We ran GGA-PBEsol on a neutral missing Hf atom (VHf) in HfCoAl5 (P4/mmm, No. 123) (28-atom simulation cell, with respect to the elemental phases) and found that its formation energy is 1.74 eV.
When LaCu2P2(100) surface (I4/mmm, No. 139) (7.7 Å thick) is calculated with LDA, the work function is 4.42 eV.